Simulation summary

nitrogen adatom on CO-precovered rhodium (111) (9.9 × 10¹⁴ CO per cm²) (supercell area of 1.01 nm²) was studied in rev-vdW-DF2, where its minimum adsorbate–surface N–Rh distance equals 1.90 Å.